Task: estimate the PBEsol result for a (100) slab of Ca$_{2}$Pd$_{2}$Ga (space group #15) (14.3 Å thick).
Answer: surface energy 1.02 J/m²

Task: estimate the LDA result for a (0001) slab of Co$_{2}$Se$_{3}$ (dicobalt triselenide) (space group #167) (10.3 Å thick).
Answer: surface energy 1.17 J/m²

Q: What does HSE06 give for palladium replacing gold (Pd$_\text{Au}$) (site 1 of 2) in Au$_{3}$Ag$_{12}$Cu (space group #123) (1 out of 6)?
A: The density of states within about 0.4 eV of the Fermi level is 0.244 states/eV per atom.

Task: estimate the r2SCAN result for zirconium replacing indium (Zr$_\text{In}$) (site 2 of 6) in In$_{2}$NP (space group #156) (1 out of 18) (remark: doubtful).
Answer: substitution energy -1.78 eV

Task: estimate the r2SCAN result for a (010) slab of La$_{3}$Mn$_{2}$N$_{5}$ (space group #71) (7.5 Å thick) (remark: not the ground state).
Answer: calculated band gap 0.00 eV

Task: estimate the r2SCAN+D3(BJ) result for Mg$_{2}$ScZn (space group #139).
Answer: density of states within about 0.2 eV of the Fermi level 0.418 states/eV per atom

Task: estimate the PBEsol result for arsenic replacing sulfur (As$_\text{S}$) in Ag$_{2}$HgSiSSe$_{3}$ (space group #8) (1 out of 4).
Answer: substitution energy 1.35 eV

Q: What does evGW0@r2SCAN give for Ca$_{6}$HfSe$_{5}$S$_{3}$ (space group #42)?
A: The calculated band gap is 3.70 eV.